When a Cl atom (bonded to Mo, and to Cu of the surface; one of 2 alike) of intact adsorbed MoCl5 on clean Cu(111) (1.14 nm⁻² coverage) is calculated with r2SCAN ΔSCF on r2SCAN+rVV10 geometries (remark: its lab check passed, but had no case like this; may include a change of magnetic state), the Cl 2p3/2 core-level binding energy relative to E_F (calibrated against one experimental peak) is 198.29 eV.
We ran HSE06 ΔSCF on r2SCAN+rVV10 geometries on a Cl atom (in Cl3Ti; bonded to Ti) of the adsorbed product of the step O-H* + TiCl4 → O-TiCl3* + HCl on hydroxylated (-111) surface of monoclinic HfO2 with 2.3 terminal and 2.3 bridging OH groups per nm² (0.76 nm⁻² coverage) (remark: its lab check passed, but had no case like this; the product may have lower forms) and found that its E_B(Cl 2p3/2) (adsorbate-free surface E_vac = 0, calibrated to one experimental line) is 203.25 eV.
When a Cl atom (in Cl4Ta; bonded to Ta) of the adsorbed product of the step O-H* + TaCl5 → O-TaCl4* + HCl on SiO2(101) (α-cristobalite, single SiOH: 4.9 nm⁻²) (0.61 nm⁻² coverage) is calculated with r2SCAN ΔSCF on r2SCAN+rVV10 geometries (remark: its lab check passed, but had no case like this; the product may have lower forms), the E_B(Cl 2p3/2) (adsorbate-free surface E_vac = 0, calibrated to one experimental line) is 205.39 eV.
When a Cl atom (bonded to In; Cl-In 2.45 Å) of intact adsorbed InCl3 on amorphous Al2O3 bearing 7.2 OH groups per square nanometer (0.90 nm⁻² coverage) is calculated with HSE06 ΔSCF on r2SCAN+rVV10 geometries (remark: its lab check passed, but had no case like this; one small patch, and a learned potential made the glass; the surface is metastable, as it has a lower form; a bond of the surface opens), the E_B(Cl 2p3/2) (adsorbate-free surface E_vac = 0, calibrated to one experimental line) is 203.30 eV.
We ran PBEsol ΔSCF on r2SCAN+rVV10 geometries on a Cl atom (in CH3Cl2Si; bonded to Si, and to Ru of the surface; one of 2 alike) of reacted SiMeCl3 (split into CH3Cl2Si (on Ru) and Cl (on Ru)) on clean Ru(0001) (0.99 nm⁻² coverage) (remark: its lab check passed, but had no case like this; other products may be lower) and found that its Cl 2p3/2 core-level binding energy relative to E_F (calibrated against one experimental peak) is 199.11 eV.
We ran RPBE ΔSCF on r2SCAN+rVV10 geometries on a Cl atom (bonded to Mo, and to Ni of the surface) of intact adsorbed MoOCl4 on pristine NiSi(010) in the Pnma setting with b as the smallest lattice parameter (0.89 nm⁻² coverage) (remark: its lab check passed, but had no case like this; the thin slab distorts; the surface is metastable, as it has a lower form; at best metastable, as a reacted form is lower) and found that its Cl 2p3/2 core-level binding energy relative to E_F (calibrated against one experimental peak) is 198.37 eV.
When a Cl atom (bonded to Ta; Cl-Ta 2.29 Å; one of 2 alike) of intact adsorbed TaCl5 on amorphous InGaZnO4 bearing 6.9 OH groups per square nanometer (0.86 nm⁻² coverage) is calculated with HSE06 ΔSCF on r2SCAN+rVV10 geometries (remark: its lab check passed, but had no case like this; one small patch, and a learned potential made the glass; the surface is metastable, as it has a lower form; at best metastable, as a reacted form is lower; a bond of the surface opens), the E_B(Cl 2p3/2) (adsorbate-free surface E_vac = 0, calibrated to one experimental line) is 204.03 eV.
When a Cl atom (bonded to Si) of intact adsorbed SiCl4 on bare β-Si3N4(0001) (coverage 0.67 per nm²) is calculated with HSE06 ΔSCF on r2SCAN+rVV10 geometries (remark: its lab check passed, but had no case like this; the surface is metastable, as it has a lower form; at best metastable, as a reacted form is lower; less sure, as electrons probably drifted into a level that the hole pulls down), the E_B(Cl 2p3/2) (adsorbate-free surface E_vac = 0, calibrated to one experimental line) is 205.92 eV.
We ran HSE06 ΔSCF on r2SCAN+rVV10 geometries on a Cl atom (bonded to 2 Zr of the surface; one of 2 alike) of the adsorbed product of the step HfCl3* → HfCl2* + Cl* (earlier: HfCl4 dissociates at its bond to Cl) on clean m-ZrO2(-111) (0.75 nm⁻² coverage) (remark: its lab check passed, but had no case like this; the product may have lower forms) and found that its E_B(Cl 2p3/2) (adsorbate-free surface E_vac = 0, calibrated to one experimental line) is 203.20 eV.
We ran HSE06 ΔSCF on r2SCAN+rVV10 geometries on a Cl atom (bonded to Si; accepting an H bond from N) of intact adsorbed SiHCl3 on Si(100)-(2×1):H,NH2 with one of each on every dimer and all NH2 along the same edge of the row (0.85 nm⁻² coverage) (remark: its lab check passed, but had no case like this) and found that its E_B(Cl 2p3/2) (adsorbate-free surface E_vac = 0, calibrated to one experimental line) is 202.83 eV.
We ran r2SCAN ΔSCF on r2SCAN+rVV10 geometries on a Cl atom (bonded to Ga of the surface) of the adsorbed product of the step MoO2Cl2 → MoO2Cl* + Cl* on clean (10-10)-oriented GaN surface (1.01 nm⁻² coverage) (remark: its lab check passed, but had no case like this; the product may have lower forms) and found that its E_B(Cl 2p3/2) (adsorbate-free surface E_vac = 0, calibrated to one experimental line) is 203.08 eV.
We ran PBEsol ΔSCF on r2SCAN+rVV10 geometries on a Cl atom (bonded to Hf, and to Al of the surface; one of 4 alike) of intact adsorbed HfCl4 on bare AlN(10-10) (coverage 1.08 per nm²) (remark: its lab check passed, but had no case like this) and found that its E_B(Cl 2p3/2) (adsorbate-free surface E_vac = 0, calibrated to one experimental line) is 204.47 eV.
We ran PBEsol ΔSCF on r2SCAN+rVV10 geometries on a Cl atom (bonded to 3 Ir of the surface) of reacted SiCl4 (split into Cl3Si (on Ir) and Cl (on Ir)) on bare Ir(111) (coverage 0.98 per nm²) (remark: its lab check passed, but had no case like this; other products may be lower) and found that its Cl 2p3/2 core-level binding energy relative to E_F (calibrated against one experimental peak) is 198.89 eV.
When a Cl atom (bonded to Ge of the surface) of reacted ClF3 (split into Cl (on Ge) and 3 × F (on Ge)) on bare Ge(100) p(2×2) surface with tilted dimers (0.78 nm⁻² coverage) is calculated with r2SCAN ΔSCF on r2SCAN+rVV10 geometries (remark: other products may be lower), the E_B(Cl 2p3/2) (adsorbate-free surface E_vac = 0, calibrated to one experimental line) is 203.06 eV.
We ran PBEsol ΔSCF on r2SCAN+rVV10 geometries on a Cl atom (in Cl3Si; bonded to Si; one of 3 alike) of reacted SiCl4 (split into Cl3Si (on As) and Cl (on Ga)) on clean (110)-oriented GaAs surface (0.74 nm⁻² coverage) (remark: its lab check passed, but had no case like this; other products may be lower) and found that its E_B(Cl 2p3/2) (adsorbate-free surface E_vac = 0, calibrated to one experimental line) is 204.91 eV.
When a Cl atom (in Cl3W; bonded to W, and to 3 Mo of the surface) of the adsorbed product of the step WCl4* → WCl3* + Cl* (earlier: WCl5 dissociates at its bond to Cl) on bare Mo(110) (coverage 0.89 per nm²) is calculated with r2SCAN ΔSCF on r2SCAN+rVV10 geometries (remark: its lab check passed, but had no case like this; the product may have lower forms), the Cl 2p3/2 core-level binding energy relative to E_F (calibrated against one experimental peak) is 199.72 eV.